DFT results

crystal  symmetry  method  remark  result
BrCaClH4O2  Cm  HSE06  doubtful  hole conductivity effective mass (directional harmonic mean) 1.829 m0
As4BeCdSi2  I-4  r2SCAN  -  hole conductivity effective mass (directional harmonic mean) 0.224 m0; isotropic shear modulus μ (Hill approximation) 46.17 GPa; modulus of elasticity (Hill average) 115.0 GPa; elastic tensor component C11 119.1 GPa; elastic tensor component C12 51.28 GPa
CdMg7S5Se3  P3m1  r2SCAN  -  hole conductivity effective mass (directional harmonic mean) 0.792 m0
AgLaSSe2Sr  Cmcm  PBEsol  -  hole conductivity effective mass (directional harmonic mean) 0.519 m0; isotropic shear modulus μ (Hill approximation) 24.24 GPa; modulus of elasticity (Hill average) 62.70 GPa; Poisson's ratio (Hill) 0.293; aggregate compressional wave velocity V_P 3.797 km s⁻¹
AlBr6Rb  P1  mBEEF  doubtful  hole conductivity effective mass (directional harmonic mean) 3.797 m0
KNa2P  R3m  r2SCAN  doubtful  hole conductivity effective mass (directional harmonic mean) 0.794 m0
BaGaSb  P3m1  r2SCAN  doubtful: the gap is so narrow that the bands may be inverted  hole conductivity effective mass (directional harmonic mean) 0.311 m0
MgSSeTeZn2  P1  rMS-RPBEl  doubtful  hole conductivity effective mass (directional harmonic mean) 0.595 m0